{"formula": "trigonal KAgCl2", "sg": "P-3m1", "xc": "PET-MAD-S 1.6 (machine-learned potential)", "E_f [eV/atom]": -1.40}
{"formula": "rhombohedral Hf2ZrNbO8", "sg": "R3m", "xc": "r²SCAN+D3(BJ)-ATM", "remark": "doubtful: it includes the strain energy of another functional's geometry", "E_f [eV/atom]": -3.43}